DFT results

ωB97M-V without VV10//ωB97X-D3(BJ) gives gaseous iPr-amd (name: the neutral radical of the N,N'-diisopropylacetamidinato ligand) a dipole moment of 1.79 D.
PBE0-D3(BJ) gives gaseous RhCl3 (remark: a ground state's spin is unsure) a dipole moment of 1.58 D, a HOMO energy of -8.13 eV, a calculated HOMO-LUMO gap of 3.37 eV, a zero-point energy of 9.2 kJ/mol, a standard entropy at 298 K of 338 J/(mol K) and a harmonic wavenumber of the strongest infrared band of 436 cm-1.
scalar-relativistic r2SCAN predicts that an isolated pair of neutral Sc and Ga atoms (lowest electronic state found, positive if the Ga end is positive) has a dipole moment (0.5 Å apart) of -3.65 D, a dipole moment (0.6 Å apart) of -2.95 D, a dipole moment (0.7 Å apart) of -3.62 D, a dipole moment (0.8 Å apart) of -4.19 D, a dipole moment (0.9 Å apart) of -4.61 D and a dipole moment (1 Å apart) of -4.79 D.
PBE0-D3(BJ) gives gaseous SiH3(NEtMe) a dipole moment of 1.12 D, a HOMO energy of -6.36 eV, a calculated HOMO-LUMO gap of 6.15 eV, a zero-point energy of 356.1 kJ/mol, a standard entropy at 298 K of 361 J/(mol K) and a harmonic wavenumber of the strongest infrared band of 971 cm-1.
ωB97M-V without VV10//ωB97X-D3(BJ) gives gaseous TeH(SiMe3) (name: hydrido(trimethylsilyl)tellurium) a dipole moment of 1.95 D.
ωB97M-V without VV10//ωB97X-D3(BJ) gives gaseous B(CF3)2 (name: bis(trifluoromethyl)boron) a dipole moment of 1.03 D.
scalar-relativistic r2SCAN predicts that a pair of neutral Ar and La atoms in vacuum (lowest state identified, negative values mean the lanthanum end is negative) has a dipole moment (2 Å apart) of -0.52 D, a dipole moment (2.2 Å apart) of -1.71 D, a dipole moment (2.4 Å apart) of -1.74 D, a dipole moment (2.6 Å apart) of -1.74 D, a dipole moment (2.8 Å apart) of -1.70 D and a dipole moment (3 Å apart) of -1.50 D.
scalar-relativistic r2SCAN predicts that a pair of neutral H and Te atoms in vacuum (lowest state identified, negative values mean the tellurium end is negative) has a dipole moment (1.2 Å apart) of -0.62 D, a dipole moment (1.3 Å apart) of -0.51 D and a dipole moment (1.4 Å apart) of -0.41 D.
scalar-relativistic r2SCAN predicts that a pair of neutral Ni and Ga atoms in vacuum (lowest state identified, negative values mean the gallium end is negative) has a dipole moment (2 Å apart) of 0.01 D.
scalar-relativistic r2SCAN predicts that a pair of neutral Ti and Ag atoms in vacuum (lowest state identified, negative values mean the silver end is negative) has a dipole moment (2 Å apart) of -1.80 D, a dipole moment (2.2 Å apart) of -1.90 D and a dipole moment (2.4 Å apart) of -2.05 D.
PBE0-D3(BJ) predicts that gaseous Pt(C5Me5)Me3 has a dipole moment of 3.04 D, a HOMO energy of -5.77 eV, a calculated HOMO-LUMO gap of 5.43 eV, a zero-point energy of 873.1 kJ/mol, a standard entropy at 298 K of 613 J/(mol K) and a harmonic wavenumber of the strongest infrared band of 3028 cm-1.
scalar-relativistic r2SCAN predicts that a pair of neutral Ga and Pd atoms in vacuum (lowest state identified, negative values mean the palladium end is negative) has a dipole moment (0.3 Å apart) of -1.27 D, a dipole moment (0.35 Å apart) of -0.46 D, a dipole moment (0.4 Å apart) of 0.30 D, a dipole moment (0.45 Å apart) of 2.28 D, a dipole moment (0.5 Å apart) of -1.04 D and a dipole moment (0.6 Å apart) of -1.77 D.
ωB97M-V without VV10//ωB97X-D3(BJ) gives gaseous B(OMe)2 (name: dimethoxoboron) a dipole moment of 1.17 D.
PBE0-D3(BJ) predicts that gaseous Li(iPr-fmd) (iPr-fmd: N,N'-diisopropylformamidinato) has a dipole moment of 2.40 D, a HOMO energy of -5.14 eV, a calculated HOMO-LUMO gap of 4.55 eV, a zero-point energy of 567.7 kJ/mol, a standard entropy at 298 K of 443 J/(mol K) and a harmonic wavenumber of the strongest infrared band of 1623 cm-1.
ωB97X-D3(BJ) predicts that gaseous RhH2(SiHCl2)(CO)3 has a dipole moment of 4.08 D.
PBE0-D3(BJ) predicts that gaseous TeH (remark: spin-orbit coupling is treated only roughly) has a dipole moment of 0.15 D, a HOMO energy of -6.45 eV, a calculated HOMO-LUMO gap of 2.22 eV, a zero-point energy of 12.9 kJ/mol, a standard entropy at 298 K of 213 J/(mol K) and a harmonic wavenumber of the strongest infrared band of 2153 cm-1.
ωB97M-V without VV10//ωB97X-D3(BJ) predicts that gaseous AlF(NH2)2 (name: diamidofluoroaluminium) has a dipole moment of 2.32 D.
PBE0-D3(BJ) gives gaseous AlCl3(CO) a dipole moment of 2.98 D, a HOMO energy of -9.03 eV, a calculated HOMO-LUMO gap of 6.22 eV, a zero-point energy of 32.3 kJ/mol, a standard entropy at 298 K of 376 J/(mol K) and a harmonic wavenumber of the strongest infrared band of 590 cm-1.
ωB97M-V without VV10//ωB97X-D3(BJ) predicts that gaseous AlMe2(tBu) (name: (tert-butyl)dimethylaluminium) has a dipole moment of 0.23 D.
rev-vdW-DF2 gives gaseous Ga2I6 (from the crystal with space group P21/c, 2 formula units per primitive cell) a dipole moment of 0.53 D, a lowest harmonic wavenumber of 10 cm-1 and a mean Ga-I bond length of 2.605 Å.
ωB97M-V without VV10//ωB97X-D3(BJ) gives gaseous MoOS (name: oxosulfidomolybdenum) a dipole moment of 4.65 D.
ωB97M-V without VV10//ωB97X-D3(BJ) predicts that gaseous TaMeCl3 (name: trichloro(methyl)tantalum) has a dipole moment of 1.21 D.
ωB97M-V without VV10//ωB97X-D3(BJ) gives gaseous SnMe2 (name: dimethyltin) a dipole moment of 0.21 D.
PBE0-D3(BJ) predicts that gaseous AlMeCl2 has a dipole moment of 2.06 D, a HOMO energy of -8.89 eV, a calculated HOMO-LUMO gap of 7.95 eV, a zero-point energy of 101.7 kJ/mol, a standard entropy at 298 K of 334 J/(mol K) and a harmonic wavenumber of the strongest infrared band of 720 cm-1.
scalar-relativistic r2SCAN gives a pair of neutral P and Kr atoms in vacuum (lowest state identified, negative values mean the krypton end is negative) a dipole moment (0.5 Å apart) of 0.26 D, a dipole moment (0.6 Å apart) of 2.83 D, a dipole moment (0.7 Å apart) of 3.16 D, a dipole moment (0.8 Å apart) of 3.43 D, a dipole moment (0.9 Å apart) of 3.20 D and a dipole moment (1 Å apart) of 3.08 D.
PBE0-D3(BJ) predicts that gaseous Cu(dmp)2 (dmp: 3-dimethylaminopropyl) has a dipole moment of 0.12 D, a HOMO energy of -4.52 eV, a calculated HOMO-LUMO gap of 3.64 eV, a zero-point energy of 879.8 kJ/mol, a standard entropy at 298 K of 529 J/(mol K) and a harmonic wavenumber of the strongest infrared band of 2991 cm-1.
ωB97M-V without VV10//ωB97X-D3(BJ) gives gaseous MoO(OMe) (name: methoxooxomolybdenum) a dipole moment of 2.97 D.
ωB97X-D3(BJ) predicts that gaseous TaI5 has a dipole moment of 0.01 D.
ωB97M-V without VV10//ωB97X-D3(BJ) gives gaseous MoF5Cl (name: chloropentafluoromolybdenum) a dipole moment of 1.00 D.
ωB97M-V without VV10//ωB97X-D3(BJ) gives gaseous IF6 (name: iodine hexafluoride) a dipole moment of 0.00 D.
ωB97M-V without VV10//ωB97X-D3(BJ) gives gaseous RhCp(CO)(PF3) (name: carbonyl(cyclopentadienyl)(trifluorophosphine)rhodium) a dipole moment of 2.74 D.
PBE0-D3(BJ) gives gaseous [Al(OH)3]2 a dipole moment of 0.05 D, a HOMO energy of -8.56 eV, a calculated HOMO-LUMO gap of 7.68 eV, a zero-point energy of 225.9 kJ/mol, a standard entropy at 298 K of 447 J/(mol K) and a harmonic wavenumber of the strongest infrared band of 623 cm-1.